When an ordered monolayer of the aminosilane C16H21NSi (O-H* + R-SiMe2(NMe2) → O-SiMe2R* + HNMe2, R = biphenyl-4-yl) on 4H-SiC(0001), with one OH on each top Si atom (3.05 molecules per nm², 2 per cell) is calculated with rev-vdW-DF2 (remark: this kind of calculation missed its lab check; on the hexagonally stacked one of this polytype's two terraces; such tilts were far too large), the average tail tilt angle from the surface normal is 36 °.
We ran rev-vdW-DF2 on an ordered monolayer of the carboxylic acid C13H26O2 (R-COOH → RCOO* + ½ H2, R = dodecyl) on clean Cu(110) single-crystal surface (molecular coverage 4.46 nm⁻², 2 per periodic cell) (remark: this kind of calculation missed its lab check; such tilts were far too large) and found that its average tail tilt angle from the surface normal is 38 °.
We ran rev-vdW-DF2 on an ordered monolayer of the sulfonic acid C6H6O3S (R-SO3H → RSO3* + H*, R = phenyl, H* on a surface anion) on bare hexagonal La2O3(0001) (4.99 molecules per nm², 2 per cell) (remark: this kind of calculation missed its lab check; such tilts were far too large; includes a rearrangement of the surface) and found that its average tail tilt angle from the surface normal is 12.5 °.
When an ordered monolayer of the amine C4H11N (R-NH2 → RNH2*, R = butyl) on adsorbate-free monoclinic ZrO₂(001) surface (molecular coverage 2.48 nm⁻², 2 per periodic cell) is calculated with rev-vdW-DF2 (remark: this kind of calculation missed its lab check; such tilts were far too large; includes a rearrangement of the surface), the average tail tilt angle from the surface normal is 70.5 °.